Simulation summary

| formula | symmetry | case | functional | remark | result |
|---|---|---|---|---|---|
| Pb3STeSe | C2/m | -1.2% (100) biaxial strain | r2SCAN meta-GGA | - | electron effective mass 0.16 m_e |
| Co4FeTa | F-43m | - | r2SCAN meta-GGA | doubtful | enthalpy of formation -0.08 eV per atom |